Computed values

anhydrite (CaSO4) (Cmcm) | r2SCAN+rVV10 (remark: doubtful) | hole mass (harmonic mean over directions) 3.533 m_e
AlN (Fm-3m), at p = 6 GPa | DFT-PBE | hole mass (harmonic mean over directions) 0.657 m_e
HfO2 (Pca21), at p = 7.5 GPa | DFT-PBEsol | hole mass (harmonic mean over directions) 2.066 m_e
La3YO6 (Cm), +2% biaxial strain in the (001) plane, other dimensions held | DFT-PBEsol (remark: doubtful) | hole mass (harmonic mean over directions) 2.323 m_e
La2YAl3O9 (Cmmm) | DFT-PBEsol | hole mass (harmonic mean over directions) 0.840 m_e
Rb2FCl (Pma2) | DFT-PBE (remark: doubtful) | hole mass (harmonic mean over directions) 8.143 m_e
GeSi9 (I-4m2), +0.8% uniaxial strain along [100] | DFT-PBEsol | hole mass (harmonic mean over directions) 0.211 m_e | energy relative to the unstrained cell 0.615 meV/atom | uniaxial stress, positive in tension 1.230 GPa
Ge7Si5 (Cm) | GFN1-xTB (tight binding) | hole mass (harmonic mean over directions) 0.151 m_e
Al3B5N8 (Amm2), at p = 6 GPa | rev-vdW-DF2 | hole mass (harmonic mean over directions) 1.034 m_e
SnSi2O6 (C222), in the unit cell of GeSi2O6 | mBJ (remark: doubtful) | hole mass (harmonic mean over directions) 2.748 m_e
Ge3SiO8 (C2/m) | DFT-PBEsol | hole mass (harmonic mean over directions) 1.277 m_e
Tl3ClBr2 (P-6m2) | WC | hole mass (harmonic mean over directions) 0.421 m_e
LuAl3O6 (R3) | DFT (LDA) (remark: doubtful) | hole mass (harmonic mean over directions) 2.316 m_e
Li2PdP2O7 (Imma), [100] axis strained uniaxially by +2.25% | DFT-PBE (remark: doubtful) | hole mass (harmonic mean over directions) 1.492 m_e
Cs2AuCuO2 (C2/m) | DFT-PBE | hole mass (harmonic mean over directions) 0.632 m_e
In4AlP5 (Imm2) | rVV10 | hole mass (harmonic mean over directions) 0.147 m_e
Sn3SiO8 (R-3) | DFT-PBE (remark: doubtful) | hole mass (harmonic mean over directions) 2.921 m_e
MgAg2SiS4 (P1) | optB88-vdW | hole mass (harmonic mean over directions) 0.643 m_e
ReO3-type AlF3 | BLYP (remark: doubtful) | hole mass (harmonic mean over directions) 2.362 m_e
Cd2ZnF6 (Immm), at p = 12 GPa | DFT-PBE (remark: doubtful) | hole mass (harmonic mean over directions) 3.350 m_e
YSc2In2N5 (Immm), +1.6% (001) biaxial strain, out-of-plane dimension fixed | DFT-PBE (remark: doubtful) | hole mass (harmonic mean over directions) 0.329 m_e
theta-Al2O3, (001)-plane biaxial strain: -1% | PBE+D3 | hole mass (harmonic mean over directions) 3.896 m_e
Mg2SnGeN4 (Pc), [001] axis strained uniaxially by -1% | DFT-PBE | hole mass (harmonic mean over directions) 0.532 m_e
GeSiO4 (C2) | DFT-PBEsol (remark: doubtful) | hole mass (harmonic mean over directions) 3.190 m_e
Cd3ZnSe4 (Pm), +1.6% uniaxial strain along [100] | DFT-r2SCAN | hole mass (harmonic mean over directions) 0.289 m_e | energy relative to the unstrained cell 1.398 meV/atom | uniaxial stress, positive in tension 1.113 GPa
ScAl3O6 (Pm) | DFT-PBE | hole mass (harmonic mean over directions) 2.373 m_e
La2ScAlO6 (P4/mbm) | DFT-PBEsol (remark: doubtful) | hole mass (harmonic mean over directions) 0.958 m_e
Bi4Se3Te3 (P2/m) | r2SCAN+D3(BJ) | hole mass (harmonic mean over directions) 0.102 m_e
BiSbGa2Te6, sheet, biaxial in-plane strain ε = +6% | DFT (LDA) | hole mass (harmonic mean over directions) 0.531 m_e
AlGaHfMoO8 (Cm), (010)-plane biaxial strain: -1.2% | DFT-r2SCAN (remark: doubtful) | hole mass (harmonic mean over directions) 7.152 m_e
wurtzite GaP (P63mc), -0.75% biaxial strain in the (0001) plane | DFT-PBEsol | hole mass (harmonic mean over directions) 0.263 m_e | energy relative to the unstrained cell 1.446 meV/atom | mean in-plane stress, positive in tension -1.553 GPa; vs experiment: unstrained GaP (phase not stated): hole mass 0.6 m_e (4 K)
rock-salt RbBr (Fm-3m), (001)-plane biaxial strain: -1% | PBE+D3(BJ) | hole mass (harmonic mean over directions) 1.359 m_e | energy relative to the unstrained cell 1.095 meV/atom | mean in-plane stress, positive in tension -0.433 GPa